DFT results

| Crystal | Space group | Theory | Result |
|---|---|---|---|
| Ti3RhIr2Ga3 | P-62m | DFT-r2SCAN | V/N 14.9 Å³/atom |
| Sr6RuIr2O12 | C2/m | DFT-r2SCAN | Ru local moment 1.14 μ_B; Ir local moment 0.44 μ_B |